DFT results

At the rVV10 level, Ga1 In5 S3 Se3 (P3m1) shows a bulk elastic modulus of 30 GPa.